Simulation summary

When NbMoS4 (No. 187) is calculated with DFT (LDA), the density of states within about 0.2 eV of the Fermi level is 0.434 states/eV per atom. When half-Heusler YAuSn is calculated with DFT-PBE (remark: doubtful: the gap is so narrow that the bands may be crossed or inverted), the calculated smallest direct gap is 0.676 eV. When ordered Rb0.5Li0.5Au (No. 123) (at a pressure of 4 GPa) is calculated with DFT-r2SCAN, the density of states within about 0.2 eV of the Fermi level is 0.192 states/eV per atom. We ran rVV10 on YScTa2O8 (No. 3) (uniaxial ε_[010] = +2%, ε_⊥ = 0) and found that its calculated band gap is 4.2 eV.